Computed values

- Lu2InH2 [I4/mmm]: DFT (r2SCAN) 300 K resistivity of 8-nm-wide square nanowires calculated with the r²SCAN functional 27.2 μΩ cm
- CaB2O4 [I-4]: DFT (r2SCAN) heat of formation -2.84 eV/atom [observed: CaB2O4 (orthorhombic): formation enthalpy -2077 kJ/mol (298 K)]
- Cs$_{2}$ThCl$_{6}$ [Fm$\bar{3}$m]: DFT (PBEsol) total magnetic moment per atom 0.00 μ_B/atom
- AgCaO2 [Cmme]: r2SCAN+rVV10, from the optical spectrum free-carrier plasma frequency ω$_{p}$ 2.98 eV
- GaOI [Pca2$_{1}$]: DFT (r2SCAN) electron effective mass for density of states calculations 0.30 mₑ, minimum directional electron effective mass 0.27 mₑ, effective electron mass m$_{n}$* in the direction of largest mass 0.35 mₑ, splitting between the lowest and next conduction bands at the conduction band minimum 2.70 eV, m*$_{DOS}$,h 2.23 mₑ, hole effective mass in the lightest direction 0.59 mₑ
- Li$_{2}$PdPt [Pnnm]: r2SCAN+rVV10 ρ 9.73 g/cc, E$_{compound}$ − E$_{competing}$ phases -1 meV/atom, atomization energy per atom 3.94 eV/atom, density of states at the Fermi level 0.31 per eV per atom
- Ba(ClO$_{2}$)$_{2}$ [C2/m]: r2SCAN+rVV10 (remark: without LO-TO splitting) highest Γ-point phonon frequency 830 cm^-1
- Na2PtH4 [I4/mmm], temperature: 600, bands: hse06, doping: 21: Boltzmann transport with scattering in proportion to the density of states (r2SCAN's bands fitted to HSE06's, with spin-orbit coupling) Seebeck coefficient α with DOS-proportional scattering at a p-type doping level of 10²¹ cm⁻³ and 600 K 148 uV/K
- Sr$_{2}$Pb [Pnma]: r2SCAN+rVV10 ρ 5.52 g/cc, E$_{compound}$ − E$_{competing}$ phases -81 meV/atom, atomization energy per atom 3.05 eV/atom
- NdTaO$_{4}$ [P2$_{1}$]: DFT (PBEsol) (remark: 4f levels left out) computed bandgap energy 3.49 eV
- YPt2In [Fm-3m]: DFT (r2SCAN) total magnetic moment per atom 0.00 μ_B/atom
- KNaTe$_{3}$ [Pmmn]: hybrid DFT (HSE06) computed smallest direct gap 1.27 eV
- LiPt$_{2}$In$_{4}$ [P4/mmm]: phonons alone in r2SCAN, at 300 K electron mean free path λ at 300 K (r2SCAN) 15.0 nm
- CuGaBr4 [P-42c]: the Bethe-Salpeter equation (on r2SCAN's bands) BSE-calculated electron–hole binding energy of the lowest-lying spin-singlet exciton 0.472 eV, energy of the first bright exciton relative to the lowest singlet exciton 0.000 meV, total oscillator strength density of the lowest-lying bright exciton 0.43 per nm³, oscillator strength of the first bright exciton along its strongest polarization direction 1.3 per nm³
- HfIn$_{2}$SiTe [P4/nmm]: r2SCAN+rVV10, from the Fermi surface mean plasma frequency 4.59 eV
- InZrS$_{3}$Cl [P2$_{1}$/m]: hybrid DFT (HSE06) computed bandgap energy 2.06 eV
- K$_{2}$SrO$_{2}$ [Ibam]: a calculation of effective masses (r2SCAN on HSE06's structure, without spin-orbit coupling) hole effective mass in the lightest direction 2.02 mₑ, maximum eigenvalue of the hole effective-mass tensor 17.15 mₑ, splitting between the top two valence bands at the VBM 0.24 eV, smallest vertical gap to the next band up among states near the conduction band edge 2.85 eV, minimum energy spacing between the highest and second-highest valence bands near the band edge 0.11 eV
- Na$_{2}$Sr$_{2}$PbO$_{5}$ [P$\bar{1}$]: a learned potential, Reuss's bound at 300 K, on a structure that the potential relaxed and DFT didn't bulk modulus in the Reuss approximation at 300 K computed with a machine-learned force field 69.8 GPa
- CaLa$_{2}$GeCl$_{4}$ [R$\bar{3}$m]: hybrid DFT (HSE06) computed bandgap energy 0.67 eV
- Na$_{5}$CaSnSb [P$\bar{6}$m2]: r2SCAN+rVV10 with independent particles and r2SCAN+rVV10's gap ion-clamped dielectric constant within the independent-particle approximation (IPA) 11.18, spread of the absorption onset energy E$_{onset}$ between polarisations 0.16 eV
- Sc$_{2}$O$_{2}$ICl [P4mm]: r2SCAN+D4 electron effective mass for density of states calculations 9.20 mₑ, smallest vertical gap to the next band up among states near the conduction band edge 0.01 eV, minimum directional electron effective mass 3.19 mₑ, effective electron mass m$_{n}$* in the direction of largest mass 4.52 mₑ, splitting between the lowest and next conduction bands at the conduction band minimum 0.10 eV, m*$_{DOS}$,h 3.34 mₑ
- Cd7In2Te10 [C2]: r2SCAN+rVV10 computed smallest direct gap 1.17 eV
- ScRuSb [F$\bar{4}$3m]: anisotropic Eliashberg theory in PBEsol T$_{c}$ obtained by solving the anisotropic Eliashberg equations 10.0 K
- AlB2-type ScB2 [P6/mmm]: time-dependent LDA main EELS peak energy (TDDFT) 20.6 eV